When one H2 molecule in amorphous hydrogenated silicon-rich nitride (SiN:H) with 13 atomic percent hydrogen (simulation cell Si$_{52}$N$_{56}$H$_{16}$) is calculated with transition-state theory on r2SCAN on r2SCAN+rVV10 geometries (remark: not checked against measurements; the glass is a bond-switching model; uncertain by an order of magnitude or more; a real film may be far more permeable; in some cells what the saddle joins is unconfirmed, or a lower path may be missing, or the top is approximate, as no saddle converged), the log10 of the permeability in mol/(m s Pa) (dilute gas, 25 °C, median over 5 cells) is -43.9, the log10 of the permeability in mol/(m s Pa) (dilute gas, 200 °C, median over 5 cells) is -32.6 and the log10 of the permeability in mol/(m s Pa) (dilute gas, 400 °C, median over 5 cells) is -26.9. We ran transition-state theory on r2SCAN+rVV10 on one He atom in non-crystalline As$_{2}$Se$_{3}$ (remark: not checked against measurements; a learned potential made the glass; uncertain by an order of magnitude or more; a real film may be far more permeable; in some cells a lower path may be missing, or the top is approximate, as no saddle converged) and found that its log10 of the permeability in mol/(m s Pa) (dilute gas, 25 °C, median over 5 cells) is -21.9, its log10 of the permeability in mol/(m s Pa) (dilute gas, 200 °C, median over 5 cells) is -18.7 and its log10 of the permeability in mol/(m s Pa) (dilute gas, 400 °C, median over 5 cells) is -16.9. We ran transition-state theory on r2SCAN+rVV10 on one Ar atom in non-crystalline WO$_{3}$ (at the bottleneck of one simulation cell, centered 2.92 Å from the nearest atom of the unperturbed glass, shortest guest–host contact Ar···O 2.99 Å) (remark: not checked against measurements; a learned potential made the glass; its cells are open ones, with large voids; may hold only below about 10^5 Pa; uncertain by an order of magnitude or more; a real film may be far more permeable) and found that its log10 of the permeability in mol/(m s Pa) (that cell's, dilute gas, 25 °C) is -12.3. We ran transition-state theory on r2SCAN+rVV10 on one N2 molecule in amorphous SiO_x network with stoichiometry x = 1.5 (represented by Si$_{44}$O$_{66}$) (at one cell's bottleneck, in a ring of 7 Si and 7 O atoms, centred 2.27 Å from the nearest atom of the undisturbed glass, closest contact N to O 2.54 Å) (remark: not checked against measurements; the glass is a bond-switching model; the top is approximate, as no saddle converged; uncertain by an order of magnitude or more; a real film may be far more permeable) and found that its log10 of the permeability in mol/(m s Pa) (that cell's, dilute gas, 25 °C) is -31.9, its log10 of the permeability in mol/(m s Pa) (that cell's, dilute gas, 200 °C) is -25.7, its log10 of the permeability in mol/(m s Pa) (that cell's, dilute gas, 400 °C) is -22.5 and its log10 of the permeability in mol/(m s Pa) (that cell's, dilute gas, 900 °C) is -19.2.